First-principles data

amorphous indium gallium zinc oxide with an atomic ratio of In:Ga:Zn = 5:1:6, H atom (neighbours Zn at 1.86 Å (which has 3 O), In at 2.02 Å (5 O), In at 2.02 Å (2 O); nearest O at 2.70 and 2.71 Å) at an O vacancy holding one H (charge 0; as H on metal; the missing O was bonded to 2 In and 2 Zn; nearest metals In at 1.6 Å, In at 2.1 Å, Zn at 2.3 Å, Zn at 3.1 Å and Zn at 3.5 Å)
functional: HSE06 on r²SCAN geometries
remark: not checked against measurements; a learned potential made the glass; it may ionize in a larger cell; this form is never the stable one in HSE06
A_iso(¹H): 126 MHz
¹H hyperfine coupling tensor principal component (smallest in magnitude): 121 MHz
¹H hyperfine coupling tensor principal component (intermediate in magnitude): 123 MHz
largest-magnitude eigenvalue of the ¹H hyperfine matrix: 134 MHz